Calculated properties

A Sb substitutional on Zn in wurtzite zinc(II) sulfide (P6_3mc, No. 186) (25% Sb doping) was studied in PBEsol, where its unit-cell edge length a equals 3.735 Å, its lattice parameter c equals 6.963 Å, its ⟨d⟩ from the doped site to its 4 NNs equals 2.769 Å and its ΔV_atom/V_atom equals 9.267 %. The (010) surface plane of ordered GaP0.75Sb0.25 (Cm, No. 8) (4.0 Å thick film) was studied in HISS+SOC, where its electron affinity (EA) equals 3.5 eV. Within r2SCAN+D4, the (11-20) surface plane of ordered In0.75Al0.25P (R-3m, No. 166) (7.6 Å thick film) is found to have a density of states N(E) averaged over approximately E_F ± 0.2 eV of 0.370 states/eV per atom. Within HISS, the (100) surface plane of Fe2Ir (C2/m, No. 12) (4.2 Å thick film) (remark: doubtful) is found to have a vacuum work function of 4.2 eV. Within HSE12s, BaSr2Te3 (C2/c, No. 15) is found to have a calculated band-gap energy of 2.4 eV. The (100) surface plane of Mg4LaIr2 (P4_2/mnm, No. 136) (4.2 Å thick film) was studied in BEEF-vdW (remark: doubtful: it includes the strain energy of another functional's geometry), where its surface energy γ equals 1.2 J m⁻². Within SOGGA, Pd2Cu3Ag2 (Cm, No. 8) is found to have a density of states N(E) averaged over approximately E_F ± 0.4 eV of 0.304 states/eV per atom and an alloy formation enthalpy from the C2/m parent compounds Pd2Ag5 and Pd2Cu5 of 53.15 meV/atom. A neutral Mg-site vacancy (site 2 of 3) in Mg9LaY2 (C2/m, No. 12) (calculated in a cell of 36 atoms) was studied in r²SCAN, where its density of states N(E) averaged over approximately E_F ± 0.4 eV equals 0.839 states/eV per atom. The (100) surface plane of BaPdSn3 (I4mm, No. 107) (4.9 Å thick film) was studied in HSE06, where its density of states N(E) averaged over approximately E_F ± 0.2 eV equals 0.678 states/eV per atom. Within PBEsol, a neutral Se antisite on the Te site in CuMnSeTe (Cm, No. 8) (supercell size: 32 atoms, reference: pure elements) is found to have a formation energy of -0.4 eV. Hf3Ta2Ge3 (P63/mcm) was studied in rev-vdW-DF2, where its density of states N(E) averaged over approximately E_F ± 0.4 eV equals 0.538 states/eV per atom. Within optB88-vdW, Cu2HgSiS4 (Pmn2_1, No. 31) is found to have a calculated band-gap energy of 0.5 eV.